Calculated properties

Ru substituting for Cu at the Σ5 (210)[001] symmetric tilt grain boundary in fcc Cu, one Ru atom per 0.14 nm² of boundary, pulled along its normal at 0 K with the lateral lattice held, 30-site bicrystal 3.6 Å across at its narrowest with boundaries 12 Å apart, strain counted from the clean bicrystal's length, tension positive / RPBE (remark: not fully relaxed) / normal stress at 28.5% strain 11.6 GPa / normal stress at 30% strain 12.0 GPa
Zr substituting for Al at the Σ5 (210)[001] symmetric tilt grain boundary in CsCl-type NiAl, one Zr per 0.37 nm² of grain boundary, 0 K tensile test along the boundary normal without Poisson contraction, 88-site bicrystal, smallest width 5.7 Å, boundary separation 14 Å, strain referenced to the pristine bicrystal length, tensile positive / DFT-PBEsol (remark: not fully relaxed) / normal stress at 15.75% strain 13.5 GPa / normal stress at 16.5% strain 13.6 GPa / normal stress at 18% strain 13.3 GPa / normal stress at 21% strain 13.6 GPa / normal stress at 24% strain 13.8 GPa